Calculated properties

r2SCAN+rVV10 gives one layer of pseudomorphic Ag on Ru(0001) (remark: the added element's arrangement is assumed) a work function of 4.7 eV.

RPBE gives the copper (100) surface with a quarter of its top-layer atoms replaced by antimony (remark: the added element's arrangement is assumed) a work function of 4.2 eV.